Calculated properties

| formula | symmetry | case | theory | remark | result |
|---|---|---|---|---|---|
| hydroxyl-terminated α-Al<sub>2</sub>O<sub>3</sub>(0001) at a bridging OH coverage of 15.3 nm⁻² | - | O atom (in a molecule with no bond to the surface; bonded to C and Si; accepting 2 H bonds from O) of intact adsorbed SiMe3(OMe), adsorbed at a surface density of 0.73 × 10¹⁴ per cm² | r²SCAN ΔSCF on r²SCAN+rVV10 geometries | not checked against measurements | core-level O 1s binding-energy shift (relative to O bonded to C and Si in gaseous SiMe3(OMe)) -0.57 eV; initial-state part of the O 1s shift (relative to O bonded to C and Si in gaseous SiMe3(OMe)) 0.43 eV; final-state (screening) part of the O 1s shift (relative to O bonded to C and Si in gaseous SiMe3(OMe)) -1.00 eV |
| Pt2Si | I4/mmm | free-standing 0.46 nm diameter [110] nanowire, 6 atoms per repeat, as Pt4Si2 | RPBE on rescaled r²SCAN geometries | not checked against measurements; partly reconstructed from the ideal cut | excess energy over the bulk crystal (0 K) 1.033 eV/atom; excess energy per nominal surface area (0 K) 1.20 J/m² |
| 3C-SiC (F-43m) containing 1.5×10²¹ cm⁻³ of substitutional Zn_Si (3.12% of the Si sublattice) | - | neutral dopants on a regular lattice, r2SCAN cell of the dopant-free crystal, SOC off | TASK on r²SCAN geometries | not checked against measurements; its carriers are neither clearly free nor bound; the valence band edge is ill-defined | calculated mean energy of the second-lowest minority-spin impurity band in the gap (above the valence band edge) 0.48 eV; calculated bottom of the second-lowest minority-spin impurity band in the gap (above the valence band edge) 0.37 eV; calculated top of the second-lowest minority-spin impurity band in the gap (above the valence band edge) 0.61 eV; filling of the second-lowest minority-spin impurity band in the gap 4 %; share on Zn of the second-lowest minority-spin impurity band in the gap 15 %; share on Zn's neighbors of the second-lowest minority-spin impurity band in the gap 37 % |
| Ta | Im-3m, cubic | Mg randomly substituted for Ta, 12.0 defects per 100 lattice sites | LDA on PBEsol geometries | - | density of states at the Fermi level 1.1 states/(eV atom) |
| HfN | Fm-3m, cubic | freestanding NW (wire axis ∥ [100], D = 0.44 nm), Hf<sub>3</sub>N<sub>3</sub> per period, 6 atoms in total | PBEsol on rescaled r²SCAN geometries | run without spin, though it may be magnetic | density of states at the Fermi level 0.711 states/(eV atom) |
| gas-phase protolysis SiCl(CH3)3 + CH3C(O)OH → SiCl(CH3)2(OC(CH3)(O)) + CH4 | - | - | transition-state theory with Eckart tunneling on CCSD(T)//ωB97X-D3(BJ) | the same calculation in ωB97M-V missed its lab check on rates | log10 of the rate constant in cm³ molecule⁻¹ s⁻¹ (100 °C, high-pressure limit) -36.9; log10 of the rate constant in cm³ molecule⁻¹ s⁻¹ (200 °C, high-pressure limit) -32.5; log10 of the rate constant in cm³ molecule⁻¹ s⁻¹ (300 °C, high-pressure limit) -29.5; log10 of the rate constant in cm³ molecule⁻¹ s⁻¹ (400 °C, high-pressure limit) -27.4 |
| hydroxylated m-ZrO<sub>2</sub>(-111), 4.5 bridging OH groups per nm² | - | ordered monolayer of the silanetriol C12H28O3Si (O-H* + R-Si(OH)3 → O-Si(OH)2R* + H2O, R = dodecyl), 2-molecule cell, 4.51 molecules/nm² | BEEF-vdW on rev-vdW-DF2 geometries | this kind of calculation missed its lab check; such changes were mostly too negative; the silanes aren't cross-linked; includes a rearrangement of the surface | change in work function on coating (the step in the vacuum level, with no band bending) 0.79 eV |
| elementary step *SiH<sub>3</sub>Cl → *SiH<sub>2</sub>Cl + *H on Si-terminated C54-TiSi<sub>2</sub>(111) in the presence of 4.4 preadsorbed CH<sub>3</sub>CH(CH<sub>3</sub>)O per nm² | - | surface cell area 1.36 nm² | rev-vdW-DF2 | not checked against measurements; the surface itself rearranges; the layer rearranges into a lower form than its reference; an adsorbed state may be short-lived; the layer rearranges into a higher form than its reference, and a lower one may exist; the layer has a lower arrangement that the search missed; the search may have missed a lower arrangement of the layer | reaction energy (each species adsorbed separately) 0.18 eV |
| bare Cu(100) | - | N atom (bonded to N, and to 2 Cu of the surface) of intact adsorbed N2O, coverage 0.99 per nm² | PBEsol ΔSCF on r²SCAN+rVV10 geometries | at best metastable, as a reacted form is lower | core-level N 1s binding energy (from the Fermi level, calibrated to one measured line) 397.53 eV |
| PO* + * → O* + P* on Pt(111), with * a surface site | - | - | rev-vdW-DF2 | - | O-P distance in the transition state (breaking bond) 2.21 Å; magnitude of the transition state's imaginary frequency (rigid slab) 242 cm-1; net Bader charge on the adsorbate in the transition state -0.13 e; zero-point correction to the forward barrier -0.05 eV |
| amorphous SiO2 with 4.1 OH per nm² | - | band of the Si-O stretch of O bonded to Hf and Si (mixed with the antisymmetric Hf-O stretch of O bonded to Hf and Si; the lower in wavenumber of 2 such; one mode per cell) at the reacting site before the step (O)2HfCl2* + H2O → (O)2HfCl(OH)* + HCl (earlier: HfCl4 binds at O-H and loses Cl as HCl, then the grafted group loses Cl as HCl to another O-H), 1.5 nm² cell | r²SCAN+rVV10 | one small patch, and a learned potential made the glass | mean length of the stretching bonds 1.605 Å; Cartesian force constant between the bond's two atoms (along the bond) 26.7 eV/Å²; share of the named motion in the band 57 % |
| amorphous In-Ga oxide (In:Ga = 1:1) | - | Ga atom (bonded to 4 O; to 5 O without the defect; 3.29 Å from the defect) at an O vacancy holding one H (charge -1; as H on metal; the missing O was bonded to 2 In and 1 Ga; nearest metals Ga at 1.5 Å, In at 1.8 Å, In at 2.3 Å, Ga at 3.0 Å and Ga at 3.3 Å) | DFT (r2SCAN) | such values missed their lab check; a learned potential made the glass; it may ionize in a larger cell; metals trap two of the electrons, and in HSE06 such forms are almost never as stable as charge +1; the sign means little, as η is near 1 | quadrupole coupling C_Q of ⁷¹Ga -17.9 MHz; field-gradient asymmetry η 0.98 |
| Si | P6<sub>3</sub>/mmc, hexagonal | hexagonal-diamond structure, in tension along [2-1-10], other stresses relaxed | DFT (r2SCAN) | - | Young's modulus (at small strain) 183 GPa |
| thermally driven ALD of molybdenum on Mo(111) with [Mo(η5-C5H5)(CO)2(NO)] in the first half-cycle and H<sub>2</sub>O in the second | - | doses: 10 Pa for 2 s then 100 Pa for 10 s, with 5 s purges | a mean-field microkinetic model on r²SCAN+rVV10//rev-vdW-DF2 (worse than guessing on published processes) | this model missed its lab check; the precursor already loosens a ligand as it lands; the model has no sink for the precursor's carbon, so any that stays limits growth; no sign that the precursor is stable; saturation is unsure, as dense layers rebuild the surface | highest temperature of the ALD window (scanned from 50 to 400 °C) 400 °C |
| reaction Ir(C2H4)2(Cp)* → Ir(C2H4)2* + (Cp)* on Ir(111) precovered with 3.7 NH per nm² | - | surface cell area 1.61 nm² | r²SCAN+rVV10//rev-vdW-DF2 | the same calculation in rev-vdW-DF2 missed its lab check on clean surfaces' barriers; the layer has a lower arrangement that the search missed; the search may have missed a lower arrangement of the layer; a lower path, on which other bonds change too, may exist; the clean surface's value is doubtful; the saddle is mainly another motion than the bond's breaking; it binds differently on the clean surface | energy of the transition state less that on the clean surface, both relative to the gas 1.30 eV |
| aqueous [Pt(C3H4N2)2(H2O)2]²⁺ | - | square planar, singlet, ligand bound by 2 ring N, protonated at ring N ×2; ligand, in any protonation state: imidazole | ωB97M-V/SMD//B3LYP-D4 with 12 explicit outer waters | - | total intrinsic atomic orbital charge on the outer waters 0.48 e |